non-crystalline In–Ga–Zn oxide with [In]:[Ga]:[Zn] = 1:2:1, Ga atom (bonded to 5 O at 1.85 to 2.09 Å) (the lower in coupling of 2 such), undefected host, quenched structure no. 2
functional: r2SCAN
remark: such values missed their lab check; a learned potential made the glass
⁷¹Ga QCC (C_Q): -15.1 MHz
quadrupolar asymmetry parameter ηQ: 0.12

non-crystalline In–Ga–Zn oxide with [In]:[Ga]:[Zn] = 4:2:3, Ga atom (with a share of the trapped electrons; neighbours O at 1.84, 1.90 and 2.01 Å; nearest metal Zn at 2.54 Å; 1.53 Å from the defect) at an O vacancy (charge 0; the missing O was bonded to 1 In, 1 Ga and 1 Zn; nearest metals Ga at 1.5 Å, Zn at 1.6 Å, In at 2.1 Å, In at 3.2 Å and In at 3.4 Å)
functional: LAK on r²SCAN geometries
remark: such values missed their lab check; a learned potential made the glass
⁷¹Ga QCC (C_Q): -26.9 MHz
quadrupolar asymmetry parameter ηQ: 0.74

amorphous oxide of Ga and Zn in the atomic ratio 1:2, Ga atom (bonded to 4 O; 2.88 Å from the defect) at interstitial H (charge -1; as H on metal; nearest metals Zn at 1.6 Å, Zn at 1.8 Å, Ga at 2.8 Å, Ga at 2.9 Å and Ga at 3.1 Å)
functional: HSE06 on r²SCAN geometries
remark: such values missed their lab check; a learned potential made the glass; usually not the lowest form at this charge
⁷¹Ga QCC (C_Q): -10.8 MHz

non-crystalline InGaZnO4 formed by cooling at 3 kelvin per picosecond, Ga atom (bonded to 5 O at 1.89 to 2.04 Å), undefected host, quenched structure no. 3
functional: HSE06 on r²SCAN geometries
remark: such values missed their lab check; a learned potential made the glass; the sign means little, as η is near 1
⁷¹Ga QCC (C_Q): -8.9 MHz

non-crystalline In–Ga–Zn oxide with [In]:[Ga]:[Zn] = 1:3:2, Ga atom (with a share of the trapped electrons; neighbours O at 1.83, 1.86 and 1.92 Å; nearest metal Ga at 2.40 Å; 1.61 Å from the defect) at an O vacancy holding one H (charge -1; as H on metal; the missing O was bonded to 3 Ga; nearest metals Ga at 1.6 Å, Ga at 1.8 Å, Ga at 2.1 Å, Ga at 3.4 Å and Ga at 3.6 Å)
functional: HSE06 on r²SCAN geometries
remark: such values missed their lab check; a learned potential made the glass; metals trap two of the electrons, and in HSE06 such forms are almost never as stable as charge +1
⁷¹Ga QCC (C_Q): -25.5 MHz
quadrupolar asymmetry parameter ηQ: 0.62

amorphous oxide of Ga and Zn in the atomic ratio 5:1, Ga atom (bonded to 5 O; 3.08 Å from the defect) at interstitial H (charge -1; as a hydroxyl; nearest metals Ga at 2.3 Å, Zn at 2.8 Å, Ga at 3.0 Å, Ga at 3.1 Å and Ga at 3.1 Å)
functional: r2SCAN
remark: such values missed their lab check; a learned potential made the glass; metals trap two of the electrons, and in HSE06 such forms are almost never as stable as charge +1
⁷¹Ga QCC (C_Q): 20.5 MHz
quadrupolar asymmetry parameter ηQ: 0.77

non-crystalline In–Ga–Zn oxide with [In]:[Ga]:[Zn] = 3:1:1, Ga atom (bonded to 4 O; to 5 O without the defect; 2.75 Å from the defect) at interstitial H (charge -1; as H on metal; nearest metals In at 1.9 Å, In at 1.9 Å, Ga at 2.7 Å, Zn at 3.0 Å and Zn at 3.0 Å)
functional: LAK on r²SCAN geometries
remark: such values missed their lab check; a learned potential made the glass; usually not the lowest form at this charge; includes a lasting rearrangement of the glass
⁷¹Ga QCC (C_Q): 22.1 MHz

amorphous In-Ga-Zn oxide (In:Ga:Zn = 2:1:2), Ga atom (bonded to 4 O at 1.84 to 1.88 Å), defect-free, quenched sample 4
functional: r2SCAN
remark: such values missed their lab check; a learned potential made the glass
⁷¹Ga QCC (C_Q): 24.1 MHz
quadrupolar asymmetry parameter ηQ: 0.43